Relaxed structures from a DFT study of Ag on Zn's site next to a vacancy of Zn in ZnS (F-43m)

They can include metastable forms and reference structures, such as a clean host or a free molecule. Learned potentials proposed many of the starting structures, and made any amorphous part.

A periodic cell (AgS128Zn126, charge -3), relaxed in HSE06:
255
Lattice="-10.8506 10.8506 10.8506 10.8506 -10.8506 10.8506 10.8506 10.8506 -10.8506" pbc="T T T"
S 9.489 9.495 -9.489
Zn 8.136 10.851 -8.136
S 6.782 9.491 -6.783
Zn 10.85 5.419 -5.418
Zn 8.136 8.121 -5.425
Zn 10.845 10.849 -5.431
Zn 5.429 10.852 -5.43
S 14.923 4.072 -4.067
S 6.779 6.779 -4.069
S 12.214 6.792 -4.068
S 4.077 9.494 -4.077
S 9.492 9.492 -4.071
S 6.782 12.209 -4.07
S 4.064 14.915 -4.065
S 9.506 4.103 -4.048
Zn 16.276 2.712 -2.712
Zn 2.728 5.404 -2.728
Zn 8.138 5.419 -2.703
Zn 13.564 5.43 -2.706
Zn 5.427 8.127 -2.716
Zn 10.854 8.138 -2.706
Zn 2.721 10.85 -2.721
Zn 8.136 10.851 -2.713
Zn 5.421 13.572 -2.712
Zn 2.711 16.292 -2.712
S 1.358 4.066 -1.358
S 12.209 4.071 -1.353
S 17.628 4.066 -1.358
S 4.069 6.781 -1.357
S 1.378 9.494 -1.379
S 6.779 9.495 -1.355
S 12.207 9.49 -1.355
S 4.07 12.208 -1.356
S 9.494 12.202 -1.357
S 1.356 14.92 -1.357
S 14.927 1.354 -1.349
S 6.776 4.08 -1.348
S 9.493 6.792 -1.347
S 6.783 14.904 -1.341
S 4.072 17.625 -1.348
S 1.341 20.351 -1.342
Zn 0 -0.001 0
Zn 16.281 -0.001 0.005
Zn 2.728 2.699 -0.023
Zn 8.138 2.71 -0.027
Zn 13.562 2.715 0.001
Zn 0.005 5.427 -0.005
Zn 5.429 5.421 -0.004
Zn 10.853 5.43 0.003
Zn 2.705 8.132 -0.003
Zn 8.141 8.143 0.009
Zn -0.008 10.827 0.007
Zn 5.418 10.849 0.003
Zn 2.701 13.561 0.007
Zn -0.007 16.27 0.006
S 6.782 1.353 1.346
S -1.286 9.428 1.285
S 14.921 -1.359 1.358
S 1.355 1.361 1.357
S 12.207 1.351 1.356
S 17.633 1.36 1.359
S -1.357 4.072 1.357
S 4.074 4.062 1.357
S 9.49 4.067 1.354
S 14.915 4.066 1.354
S 1.378 6.76 1.354
S 6.778 6.787 1.362
S 12.204 6.779 1.354
S 4.062 9.497 1.359
S 9.498 9.494 1.36
S 1.352 12.214 1.354
S 6.781 12.201 1.363
S -1.352 14.922 1.351
S 4.072 14.918 1.358
S 1.359 17.637 1.354
Zn 10.842 -2.707 2.71
Zn 2.716 -0.001 2.7
Zn 8.133 0.001 2.7
Zn 13.564 0 2.714
Zn 0 2.72 2.708
Zn 5.432 2.705 2.702
Zn 10.842 2.707 2.708
Zn 16.279 2.73 2.717
Zn 2.719 5.415 2.709
Zn 8.142 5.427 2.711
Zn 13.559 5.427 2.727
Zn -2.714 5.459 2.714
Zn -0.018 8.137 2.693
Zn 5.418 8.143 2.714
Zn 10.881 8.153 2.728
Zn 2.682 10.85 2.717
Zn 8.151 10.852 2.717
Zn -0.013 13.563 2.748
Zn 5.419 13.561 2.716
Zn -2.726 16.24 2.726
Zn 2.722 16.288 2.711
Zn -0.002 18.98 2.711
Ag -2.826 10.762 2.825
S 4.082 -4.057 4.067
S 9.488 -4.063 4.072
S 14.919 -4.072 4.071
S 1.357 -1.355 4.065
S 6.782 -1.352 4.069
S 12.205 -1.356 4.071
S -1.36 1.36 4.068
S 4.071 1.355 4.068
S 9.487 1.35 4.07
S 14.92 1.358 4.068
S -4.071 4.077 4.07
S 1.358 4.066 4.073
S 6.781 4.068 4.068
S 12.191 4.053 4.067
S -1.351 6.779 4.074
S 4.067 6.782 4.071
S 9.497 6.783 4.064
S 14.884 6.751 4.071
S 1.347 9.494 4.073
S 6.781 9.499 4.068
S 4.062 12.207 4.07
S -1.284 12.299 4.149
S -4.069 14.911 4.069
S 1.385 14.951 4.071
S -1.355 17.63 4.066
S -4.286 9.454 4.285
Zn 5.426 -5.423 5.426
Zn 2.717 -2.709 5.426
Zn 8.136 -2.708 5.432
Zn 13.566 -2.723 5.423
Zn 5.426 0.002 5.432
Zn 10.847 -0.002 5.432
Zn -2.717 2.73 5.422
Zn 2.712 2.712 5.424
Zn 8.134 2.71 5.432
Zn 13.562 2.721 5.429
Zn -0.014 5.439 5.418
Zn 5.424 5.428 5.424
Zn 10.857 5.43 5.43
Zn -5.433 5.464 5.432
Zn 2.693 8.146 5.418
Zn 8.152 8.148 5.42
Zn -2.81 8.185 5.357
Zn -0.039 10.872 5.43
Zn 5.418 10.853 5.424
Zn 2.696 13.565 5.432
Zn -5.42 16.233 5.42
Zn -2.743 13.509 5.482
S -4.099 12.189 6.745
S 6.779 -4.068 6.783
S 12.207 -4.07 6.781
S 4.07 -1.355 6.783
S 9.491 -1.354 6.789
S 1.349 1.354 6.774
S 6.78 1.357 6.788
S 12.206 1.357 6.78
S -1.355 4.066 6.786
S 4.067 4.072 6.778
S 9.492 4.068 6.778
S -4.072 6.751 6.817
S 1.354 6.782 6.784
S 6.783 6.794 6.769
S 12.199 6.774 6.778
S -6.769 9.524 6.769
S -1.368 9.485 6.774
S 4.067 9.495 6.78
S 9.503 9.498 6.778
S 1.374 12.21 6.805
S 6.782 12.205 6.779
S -6.784 14.913 6.784
Zn 8.141 -5.436 8.132
Zn 10.854 -2.718 8.145
Zn 2.706 0.003 8.14
Zn -0.002 2.715 8.138
Zn 10.843 2.71 8.149
Zn -2.728 5.427 8.141
Zn 2.705 5.43 8.137
Zn 8.14 5.437 8.129
Zn 5.424 8.142 8.133
Zn 10.871 8.139 8.136
Zn -5.477 8.188 8.067
Zn -0.031 8.158 8.114
Zn -8.091 10.792 8.09
Zn 8.15 10.849 8.134
Zn -2.77 10.901 8.053
Zn 2.71 10.853 8.144
Zn -5.364 13.507 8.075
Zn -0.016 13.566 8.133
Zn 5.432 -2.704 8.158
Zn 8.133 0 8.168
Zn 5.418 2.714 8.154
S 9.493 -9.49 9.495
S 4.067 -4.068 9.496
S 9.496 -4.091 9.472
S 6.777 -1.357 9.503
S 4.045 1.359 9.476
S 9.496 1.364 9.498
S 1.352 4.071 9.492
S 6.779 4.1 9.466
S -1.355 6.779 9.496
S 4.067 6.792 9.487
S 9.496 6.786 9.491
S -4.067 9.493 9.477
S 1.355 9.49 9.494
S 6.785 9.496 9.493
S -6.784 12.211 9.484
S -1.353 12.202 9.492
Zn -5.431 5.43 10.844
Zn -0.003 5.43 10.848
Zn -8.137 8.139 10.83
Zn 2.706 8.138 10.847
Zn -2.728 8.153 10.82
Zn -5.423 10.85 10.803
Zn -0.01 10.856 10.836
Zn 8.142 -8.13 10.85
Zn 5.432 -5.411 10.864
Zn 2.736 -2.693 10.881
Zn 8.158 -2.713 10.868
Zn 0.014 0.005 10.86
Zn 5.42 0.021 10.889
Zn -2.709 2.707 10.859
Zn 2.717 2.715 10.866
Zn 8.102 2.712 10.863
Zn 5.417 5.419 10.851
Zn 8.139 8.13 10.853
S 6.701 1.448 12.134
S 6.776 -4.071 12.201
S 4.076 -1.366 12.218
S 1.358 1.351 12.203
S -1.354 4.067 12.21
S 4.048 4.103 12.195
S -4.065 6.783 12.204
S 1.347 6.792 12.208
S 6.784 6.78 12.205
S -6.778 9.498 12.198
S -1.36 9.494 12.203
Zn -5.421 8.148 13.549
Zn 2.797 0.051 13.62
Zn 0.027 2.71 13.563
Zn 5.368 2.658 13.594
Zn -2.711 5.427 13.559
Zn 2.703 5.419 13.563
Zn 5.424 8.121 13.564
Zn 5.493 -2.666 13.66
S 1.373 -1.358 14.917
S 4.105 1.338 14.949
S -1.347 1.353 14.919
S -4.068 4.068 14.919
S 1.347 4.08 14.925
Zn 2.775 2.656 16.214
Zn 2.783 -2.662 16.327
Zn 0.047 -0.001 16.273
Zn -2.702 2.705 16.268
Zn 0.004 5.421 16.272
S 1.367 1.361 17.634
S -1.357 4.062 17.627
Zn 0.022 2.699 18.972

A periodic cell (AgS128Zn126, charge -1), relaxed in DD-r2SCAN (18.4% exact exchange):
255
Lattice="-10.7866 10.7866 10.7866 10.7866 -10.7866 10.7866 10.7866 10.7866 -10.7866" pbc="T T T"
Zn 10.774 8.078 -8.08
S 9.423 12.13 -6.757
S 9.438 6.724 -6.717
Zn 10.784 5.372 -5.359
Zn 8.069 8.097 -5.403
Zn 10.777 10.794 -5.408
Zn 8.071 13.477 -5.407
S 14.835 4.056 -4.05
S 12.131 6.785 -4.074
S 9.426 9.451 -4.06
S 6.726 12.13 -4.059
S 4.075 4.032 -4.024
S 9.469 3.994 -3.97
S 6.75 6.731 -4.035
Zn 13.547 5.498 -2.756
Zn 5.407 2.697 -2.651
Zn 16.15 2.685 -2.681
Zn 2.704 5.382 -2.687
Zn 8.101 5.391 -2.684
Zn 5.382 8.097 -2.716
Zn 10.783 8.119 -2.711
Zn 8.075 10.797 -2.709
Zn 5.378 13.477 -2.714
Zn 10.904 2.747 -2.572
S 14.793 1.349 -1.351
S 12.192 4.244 -1.385
S 9.425 6.786 -1.36
S 6.725 9.451 -1.359
S 4.027 12.13 -1.362
S 9.432 12.131 -1.353
S 6.728 14.815 -1.356
S 4.049 1.339 -1.34
S 20.225 1.344 -1.341
S 1.354 4.037 -1.338
S 6.815 3.994 -1.316
S 17.513 4.038 -1.344
S 4.068 6.724 -1.347
S 4.027 17.511 -1.334
S 1.348 20.213 -1.348
S 10.046 1.495 -0.739
Zn 13.389 2.735 -0.096
Zn 5.416 0.027 0.022
Zn 2.698 2.692 0.009
Zn 18.862 2.687 0.002
Zn 0 5.392 -0.001
Zn 5.426 5.372 -0.001
Zn 16.146 5.368 0.001
Zn 10.79 5.482 0.005
Zn 2.705 8.079 -0.011
Zn 8.074 8.119 -0.002
Zn 5.377 10.794 -0.008
Zn 2.685 13.472 -0.006
Zn 8.083 13.48 -0.001
Zn -0.003 16.179 0.001
Zn 5.388 16.156 0.007
Zn 8.213 2.747 0.119
S 11.544 1.49 0.759
S 1.347 1.337 1.341
S 17.514 1.345 1.337
S 6.791 1.351 1.348
S 4.06 4.037 1.344
S 14.773 4.003 1.322
S 1.355 6.738 1.346
S 6.711 6.785 1.346
S -1.349 9.426 1.35
S 4.026 9.449 1.345
S 1.34 12.124 1.349
S 6.728 12.132 1.348
S 9.4 4.244 1.407
S 12.151 6.791 1.366
S 9.434 9.453 1.351
S -1.34 14.823 1.355
S 4.025 14.815 1.352
S 1.345 17.524 1.356
Ag 13.434 -0.087 2.649
Zn 10.689 2.735 2.604
Zn 8.15 -0.099 2.651
Zn 2.707 -0.002 2.686
Zn 18.848 -0.01 2.687
Zn -0.008 2.685 2.687
Zn 5.424 2.686 2.683
Zn 16.166 2.696 2.692
Zn 2.705 5.386 2.692
Zn 13.469 5.377 2.684
Zn 0.013 8.092 2.7
Zn 5.366 8.114 2.706
Zn 10.785 8.118 2.71
Zn -2.691 10.777 2.698
Zn 2.684 10.785 2.709
Zn 8.082 10.796 2.702
Zn 0.007 13.479 2.7
Zn 5.373 13.469 2.704
Zn -2.689 16.169 2.706
Zn 2.69 16.172 2.707
Zn 8.029 5.498 2.762
S 14.831 -4.047 4.046
S 17.503 -1.357 4.033
S 1.344 -1.337 4.028
S 4.059 1.344 4.028
S 9.434 1.349 4.008
S 1.351 4.029 4.027
S 12.107 4.003 3.988
S -1.335 6.724 4.029
S 4.039 6.74 4.045
S 14.823 6.729 4.038
S 6.735 9.447 4.05
S 6.725 14.807 4.048
S 4.043 17.527 4.041
S 6.739 -1.359 4.052
S 11.991 -1.45 4.108
S 14.837 1.423 4.052
S 6.735 4.056 4.05
S 9.443 6.788 4.077
S -4.038 9.427 4.055
S 1.344 9.438 4.064
S -1.342 12.125 4.051
S 4.027 12.13 4.061
S -4.025 14.819 4.076
S 1.342 14.824 4.062
Zn 16.134 0.023 5.349
Zn 16.176 -5.383 5.391
Zn 2.704 -2.672 5.367
Zn 8.097 -2.714 5.381
Zn 13.435 -2.7 5.371
Zn 5.407 -0.004 5.383
Zn 10.76 -0.013 5.381
Zn 2.703 2.682 5.374
Zn 8.104 2.685 5.365
Zn 13.477 2.696 5.381
Zn 0.005 5.369 5.39
Zn 5.384 5.392 5.401
Zn 10.786 5.368 5.361
Zn 16.175 5.382 5.39
Zn -2.681 8.048 5.375
Zn 2.694 8.077 5.417
Zn 8.081 8.115 5.42
Zn 13.484 8.08 5.391
Zn 0.02 10.814 5.417
Zn 5.381 10.783 5.409
Zn -2.652 13.483 5.409
Zn 2.682 13.473 5.426
Zn 8.08 13.478 5.405
S 6.738 -4.05 6.746
S 14.818 -1.357 6.718
S 4.048 -1.339 6.737
S 1.346 1.345 6.729
S 6.751 1.349 6.732
S 12.122 1.345 6.729
S -1.358 4.029 6.729
S 4.046 4.02 6.727
S 9.441 4.038 6.728
S 14.815 4.058 6.745
S -4.046 6.734 6.742
S 1.343 6.708 6.729
S 6.744 6.737 6.739
S 12.129 6.727 6.725
S -1.303 9.387 6.732
S 4.05 9.427 6.741
S 9.451 9.452 6.748
S 9.432 -6.757 6.757
S 12.134 -4.078 6.763
S 9.41 -1.356 6.759
S -6.733 9.427 6.75
S -4.019 12.126 6.769
S 1.347 12.138 6.793
S 6.73 12.136 6.752
Zn -2.933 10.447 7.856
Zn 10.785 -8.094 8.103
Zn 8.078 -5.402 8.095
Zn 5.418 -2.672 8.082
Zn 10.779 -2.706 8.076
Zn 2.701 0.009 8.083
Zn 8.088 0.002 8.092
Zn 13.472 -0.01 8.063
Zn -0.003 2.693 8.085
Zn 5.404 2.692 8.081
Zn 10.787 2.687 8.077
Zn -2.692 5.378 8.096
Zn 2.698 5.369 8.076
Zn 8.093 5.384 8.08
Zn 13.468 5.388 8.092
Zn -5.413 8.048 8.108
Zn 5.38 8.072 8.099
Zn 10.786 8.077 8.083
Zn -8.09 10.777 8.097
Zn 8.09 10.789 8.089
Zn 0.084 8.072 8.177
Zn 2.65 10.688 8.151
S 9.432 -4.053 9.441
S 4.076 -3.999 9.445
S 12.136 -1.363 9.431
S 1.35 -1.334 9.436
S 9.444 1.344 9.44
S 4.051 1.35 9.438
S 1.346 4.028 9.435
S 6.756 4.029 9.434
S 12.124 4.039 9.439
S -1.354 6.711 9.434
S 4.056 6.685 9.411
S 9.44 6.734 9.433
S 6.758 9.431 9.412
S 6.747 -1.335 9.452
S -4.056 9.387 9.486
S 1.312 9.438 9.473
Zn 2.653 8.085 10.705
Zn 2.708 -2.668 10.787
Zn 8.081 -2.709 10.787
Zn 0 0.012 10.788
Zn 5.398 0.013 10.793
Zn 10.788 -0.016 10.779
Zn 2.703 2.703 10.789
Zn 8.101 2.692 10.786
Zn 0.007 5.393 10.796
Zn 5.398 5.383 10.781
Zn -8.089 8.092 10.801
Zn 8.075 8.08 10.78
Zn 5.379 10.773 10.761
Zn 10.777 10.771 10.79
Zn -2.611 8.072 10.872
S 4.107 9.337 11.993
S 9.437 -6.747 12.125
S 6.723 -4.059 12.131
S 4.056 -1.332 12.148
S 6.753 1.35 12.146
S 1.353 1.351 12.141
S -1.354 4.028 12.134
S 4.055 4.036 12.146
S -4.06 6.708 12.132
S 1.345 6.727 12.134
S 6.762 6.709 12.136
S -6.724 9.438 12.133
S -1.315 9.438 12.1
S 9.429 9.424 12.138
Zn -0.083 8.085 13.441
Zn 5.369 8.087 13.436
Zn 8.09 -5.398 13.47
Zn 5.39 -2.706 13.485
Zn 2.702 0.013 13.49
Zn 0.001 2.703 13.491
Zn 5.409 2.704 13.493
Zn -2.713 5.369 13.486
Zn 2.687 5.407 13.475
Zn -5.371 8.077 13.483
S 6.743 -6.729 14.817
S 1.36 -1.332 14.844
S -1.351 1.35 14.839
S 4.058 1.354 14.846
S 1.358 4.036 14.844
S -1.377 6.685 14.844
Zn 0.005 0.013 16.186
Zn 5.386 -0.009 16.174
Zn 2.705 2.704 16.197
Zn -5.387 5.392 16.173
Zn -0.008 5.383 16.186
S 1.358 1.35 17.541

A periodic cell (AgS128Zn126, charge -2, net moment 1 μB), relaxed in DD-r2SCAN (18.4% exact exchange):
255
Lattice="-10.7866 10.7866 10.7866 10.7866 -10.7866 10.7866 10.7866 10.7866 -10.7866" pbc="T T T"
S 9.438 6.743 -6.741
S 9.429 12.133 -6.746
Zn 10.784 5.39 -5.389
Zn 8.075 8.094 -5.403
Zn 10.78 10.787 -5.399
Zn 8.084 13.487 -5.393
S 12.135 6.754 -4.055
S 9.433 9.439 -4.05
S 14.832 4.047 -4.047
S 9.443 4.05 -4.047
S 6.74 6.741 -4.046
S 6.738 12.133 -4.048
S 4.044 14.855 -4.029
Zn 2.702 5.375 -2.684
Zn 8.087 5.381 -2.699
Zn 13.48 5.399 -2.706
Zn 5.383 8.094 -2.711
Zn 10.781 8.089 -2.7
Zn 8.085 10.789 -2.701
Zn 5.392 13.487 -2.702
Zn 2.699 16.196 -2.685
Zn 10.734 2.648 -2.649
S 14.823 1.35 -1.35
S 17.525 4.045 -1.35
S 12.127 4.074 -1.378
S 9.433 6.748 -1.353
S 6.736 9.439 -1.353
S 4.04 12.132 -1.357
S 9.436 12.133 -1.35
S 6.74 14.831 -1.353
S 4.054 1.344 -1.342
S 9.523 1.328 -1.263
S 20.224 1.347 -1.347
S 1.35 4.032 -1.334
S 6.739 4.05 -1.343
S 4.045 6.743 -1.348
Zn 8.137 2.648 -0.051
Zn 5.433 -0.001 0.005
Zn 21.568 -0.003 0.002
Zn 2.708 2.686 0.007
Zn 13.448 2.71 -0.019
Zn 18.865 2.693 0.002
Zn 0 5.391 0.001
Zn 5.397 5.39 -0.002
Zn 10.781 5.383 -0.005
Zn 2.693 8.09 -0.005
Zn 8.085 8.089 -0.004
Zn 13.481 8.089 0.001
Zn 5.387 10.787 -0.006
Zn 2.695 13.48 -0.005
Zn 0 16.178 0.001
S 4.054 -1.347 1.35
S 9.49 -1.313 1.318
S 17.519 1.349 1.34
S 12.074 1.424 1.288
S 9.408 4.074 1.341
S 14.829 4.055 1.336
S 1.347 6.743 1.349
S 12.132 6.745 1.346
S 6.731 6.754 1.349
S -1.347 9.439 1.349
S 4.039 9.441 1.347
S 9.436 9.44 1.346
S 1.35 12.13 1.347
S 6.737 12.134 1.344
S 4.04 14.829 1.343
S 1.348 17.53 1.348
S 1.346 1.343 1.351
S 6.756 1.351 1.353
S 4.046 4.045 1.353
S -1.335 14.818 1.35
Zn 8.153 -0.064 2.638
Zn 2.706 -0.004 2.693
Ag 13.46 -0.013 2.675
Zn 18.853 -0.001 2.691
Zn -0.006 2.694 2.695
Zn 5.414 2.684 2.683
Zn 10.767 2.71 2.662
Zn 16.187 2.72 2.691
Zn -2.686 5.409 2.699
Zn 2.697 5.392 2.699
Zn 8.08 5.399 2.694
Zn 13.48 5.385 2.694
Zn 0.006 8.097 2.707
Zn 5.385 8.094 2.701
Zn 10.786 8.089 2.695
Zn -2.691 10.788 2.708
Zn 2.692 10.783 2.707
Zn 8.087 10.79 2.695
Zn 0.006 13.472 2.709
Zn 5.382 13.478 2.697
Zn -2.685 16.161 2.702
Zn 2.698 16.178 2.698
Zn -0.006 18.877 2.694
S 17.513 -1.353 4.037
S 1.346 -1.346 4.04
S 6.741 -1.346 4.049
S 4.047 1.348 4.04
S 9.436 1.35 4.037
S 1.342 4.042 4.041
S 6.739 4.047 4.046
S -4.03 4.068 4.044
S 12.121 4.055 4.044
S 4.041 6.743 4.047
S -1.345 6.752 4.05
S 9.433 6.75 4.045
S 6.74 9.444 4.044
S 4.04 12.134 4.047
S 1.352 14.832 4.047
S 6.729 14.819 4.044
S 12.026 -1.462 4.129
S 14.867 1.448 4.082
S -4.041 9.437 4.051
S 1.349 9.44 4.054
S -1.343 12.13 4.055
S -4.039 14.822 4.053
Zn 2.7 -2.692 5.385
Zn 8.091 -2.704 5.378
Zn 13.449 -2.717 5.39
Zn 5.403 -0.004 5.384
Zn 10.769 -0.022 5.378
Zn 16.153 0.015 5.367
Zn 2.696 2.691 5.383
Zn 8.1 2.683 5.374
Zn 13.477 2.72 5.401
Zn -5.387 5.401 5.4
Zn 0.001 5.4 5.401
Zn 5.392 5.39 5.392
Zn 10.782 5.395 5.39
Zn -2.678 8.11 5.424
Zn 2.694 8.089 5.418
Zn 8.085 8.092 5.394
Zn -5.371 10.793 5.416
Zn 0.004 10.786 5.434
Zn 5.383 10.783 5.404
Zn -2.694 13.475 5.417
Zn 2.683 13.47 5.415
Zn 8.084 13.483 5.394
Zn 5.391 16.177 5.393
S 6.736 -4.048 6.744
S 14.823 -1.353 6.727
S 4.043 -1.343 6.74
S 1.343 1.347 6.738
S 6.74 1.35 6.741
S 12.126 1.349 6.733
S -1.353 4.044 6.741
S 4.043 4.032 6.73
S 9.436 4.045 6.739
S -4.042 6.747 6.746
S 1.34 6.735 6.741
S 6.744 6.738 6.737
S 12.133 6.746 6.742
S -6.736 9.437 6.747
S 4.048 9.441 6.742
S 9.447 9.44 6.733
S 6.74 12.137 6.741
S -6.734 14.822 6.749
S 12.13 -4.082 6.772
S 9.41 -1.355 6.763
S -1.34 9.44 6.765
S -4.021 12.119 6.766
S 1.352 12.138 6.757
Zn 10.787 -8.094 8.094
Zn 8.085 -5.397 8.088
Zn 5.393 -2.694 8.086
Zn 10.78 -2.702 8.079
Zn 2.695 0.003 8.088
Zn 8.079 -0.001 8.093
Zn 13.476 -0.001 8.068
Zn -0.002 2.704 8.09
Zn 5.394 2.696 8.085
Zn 10.788 2.693 8.079
Zn -2.682 5.413 8.106
Zn 2.692 5.39 8.076
Zn 8.088 5.39 8.086
Zn -5.364 8.11 8.11
Zn 5.377 8.083 8.092
Zn 10.786 8.092 8.091
Zn -8.079 10.788 8.096
Zn 8.093 10.785 8.08
Zn -5.371 13.475 8.094
Zn 5.374 13.469 8.101
Zn 0.063 8.147 8.162
Zn 2.637 10.723 8.154
Zn -2.598 10.837 8.189
S 4.044 -4.036 9.434
S 9.434 -4.049 9.443
S 12.133 -1.35 9.431
S 1.346 -1.346 9.437
S 6.732 -1.347 9.447
S 4.042 1.35 9.44
S 9.439 1.347 9.438
S 1.343 4.042 9.437
S 6.748 4.033 9.436
S 12.133 4.045 9.436
S -1.348 6.749 9.439
S 4.055 6.701 9.414
S 9.442 6.737 9.435
S -6.738 6.752 9.442
S -9.438 9.439 9.441
S -4.022 9.44 9.447
S 6.762 9.431 9.41
S 1.317 9.474 9.491
Zn 2.655 8.114 10.711
Zn 5.389 -5.391 10.782
Zn 8.09 -2.695 10.787
Zn 0 0.004 10.787
Zn 5.389 0.004 10.793
Zn 10.788 -0.003 10.782
Zn -2.697 2.704 10.785
Zn 2.694 2.709 10.786
Zn 8.094 2.692 10.788
Zn -5.387 5.4 10.789
Zn 0.002 5.424 10.789
Zn 5.391 5.391 10.78
Zn -8.081 8.097 10.794
Zn 8.078 8.085 10.78
Zn 5.377 10.764 10.77
Zn -2.626 8.147 10.85
S 4.128 9.325 12.026
S 9.435 -6.741 12.134
S 6.741 -4.041 12.134
S 4.043 -1.348 12.139
S 1.35 1.349 12.137
S 6.744 1.346 12.14
S -1.351 4.042 12.131
S 4.047 4.041 12.14
S -4.047 6.735 12.128
S 1.347 6.743 12.134
S 6.771 6.705 12.131
S 9.43 9.436 12.133
Zn -0.076 8.114 13.442
Zn 5.389 8.069 13.449
Zn 5.397 -2.695 13.491
Zn 2.701 0.006 13.489
Zn -0.001 2.709 13.482
Zn 5.393 2.7 13.488
Zn -2.711 5.39 13.48
Zn 2.682 5.417 13.47
Zn -5.37 8.089 13.481
S 4.044 -4.045 14.831
S 1.352 -1.348 14.831
S -1.348 1.35 14.83
S 4.054 1.343 14.841
S 1.353 4.041 14.834
S -6.741 6.743 14.828
S -1.374 6.701 14.843
S 4.047 6.734 14.835
Zn 2.703 -2.695 16.184
Zn 0.005 0.004 16.176
Zn 2.701 2.7 16.181
Zn -0.007 5.391 16.178
Zn 5.388 5.392 16.176
S 1.353 1.346 17.531
S -1.351 4.033 17.536
